compound  symmetry  system  method  remark  result
MoVC₂ (10-10) surface  P-3m1, No. 164  12.4 Å film  r²SCAN  -  surface energy 2.11 J/m²
potassium metaborate (KBO₂)  R-3c, No. 167  neutral v(O) center (4-fold site), 48-atom cell  HSEsol  -  calculated widest gap near the Fermi level 4.597 eV; calculated gap between filled and empty levels 4.597 eV
VCr₃Pt₁₂  Im-3m, No. 229  -  PBEsol+DMFT  -  largest lasting moment of a d shell in the paramagnet 3.550 μB; largest instantaneous moment of a d shell 3.784 μB
Ir₂ZnAl (110) surface  Fm-3m, No. 225  8.5 Å film  optB88-vdW  -  work function 4.91 eV
Ag₂CuSn (100) surface  Pmmn, No. 59  6.9 Å film  r²SCAN  doubtful  density of states within about 0.2 eV of the Fermi level 0.307 states/eV per atom
Sc₅SiS₄  I4/m, No. 87  Ga(Si) center, 1 in 4  MS-B86bl  -  density of states within about 0.4 eV of the Fermi level 0.392 states/eV per atom
Zr₃Ti₃Ir₂  R32, No. 155  -  HSE06  doubtful: it includes the strain energy of another functional's geometry  energy of formation -0.50 eV per atom
LaCdIn₂Al₄  P4/mmm, No. 123  -  HSE06  -  calculated band gap 0.00 eV
CaAg₂Ga₂  P4/nmm, No. 129  -  SOGGA  -  density of states within about 0.4 eV of the Fermi level 0.443 states/eV per atom
SrV₃O₈ (100) surface  C2/m, No. 12  12.9 Å film  PBEsol  -  net moment 0.08 μB per atom
Pb₃SnS₄  R-3m, No. 166  neutral Snᵢ center, 32-atom cell  r2SCAN+rVV10  doubtful  net spin moment of the cell 0.222 μB; largest spin moment on one atom 0.034 μB
Nb₂V₂W₃  Cm, No. 8  -  PET-MAD-S 1.6 (machine-learned potential)  -  volume 15.9 Å³ per atom
Mg₂PdGa₈  Cmmm, No. 65  Pb(Ga) center (site 1 of 3), 1 in 24  BEEF-vdW  doubtful: it includes the strain energy of another functional's geometry  substitution energy 0.48 eV
Ti₂AlN  P6₃/mmc, No. 194  Cr(Ti) center, 1 in 16  HSE06  -  density of states within about 0.4 eV of the Fermi level 0.304 states/eV per atom; spin polarisation near the Fermi level -4.62 %; net spin moment of the cell 1.421 μB; largest spin moment on one atom 2.547 μB
Nb7Mo5  Cmmm  V substituting for Mo (next to 4 Mo and 4 Nb), 1 in 10  HISS  -  density of states within about 0.4 eV of the Fermi level 0.736 states/eV per atom
KRbAl2As2O  P-1  -  HSE06  -  energy of mixing from Rb2Al2As2O and K2Al2As2O in the C2/m structure 2.211 meV/atom
NaAgF2  P63/mmc  -  WC  -  calculated widest gap near the Fermi level 1.415 eV; calculated gap between filled and empty levels 1.415 eV
KN3  R-3m  (11-20) surface, 8.3 Å film  r²SCAN  -  electron affinity 0.58 eV
ZrSn₂Te₂Se₄  Cm, No. 8  -  rev-vdW-DF2  -  energy of formation -0.53 eV per atom
TaNb2W13  Amm2  -  MACE-MPA-0 (machine-learned potential)  -  transverse speed of sound in a polycrystal 2.779 km/s; elastic Debye temperature 364.9 K
RbAgF2  R-3m  -  PBEsol  -  static permittivity 3.9
Mn₂Fe₂Co  I4/mmm, No. 139  vanadium replacing Mn, 1 in 10  PBEsol  doubtful  lattice constant a 2.778 Å; lattice constant c 14.16 Å; mean distance from the doped site to its 14 nearest neighbours 2.588 Å; change in volume per atom 0.669 %
Zr3Fe  P4/mmm  (110) surface, 4.5 Å film  PBEsol  -  mean distance to the nearest neighbour 2.577 Å; distance between the film's outermost nuclei 2.217 Å; shortest distance between two atoms 2.443 Å
Nb₂AsP  P1, No. 1  neutral P(Nb) center (site 1 of 4), 24-atom cell, from the pure elements  PET-OMat-S+D3(BJ) (machine-learned potential)  -  defect formation energy 3.24 eV
Rb₂PdCl₃I (110) surface  Amm2, No. 38  10.3 Å film  PBEsol  -  calculated band gap 1.16 eV
La₂GeI₂  R-3m, No. 166  free-standing 2D crystal, 2 layers  r2SCAN+D3(BJ)-ATM  -  ionization potential 5.07 eV
HfTiZnGa (100) surface  I-4m2, No. 119  8.2 Å film  PBEsol  -  work function 4.04 eV
Sc₂ZrNiCu₂Al₂Ga  Amm2, No. 38  -  LDA  doubtful: it includes the strain energy of another functional's geometry  energy of formation -0.55 eV per atom
TaWS2Te2  P-6m2  -  rVV10  -  bulk modulus 47 GPa
Y3AsS2  Immm  (100) surface, 5.9 Å film  HSEsol  doubtful: it includes the strain energy of another functional's geometry  surface energy 1.31 J/m²
strontium orthostannate (Sr₂SnO₄)  Fddd, No. 70  -  MACE-MPA-0 (machine-learned potential)  -  energy of formation -2.48 eV per atom
Bi₂SSe₂ (010) surface  Pnma, No. 62  4.1 Å film  HSE06  -  calculated band gap 2.23 eV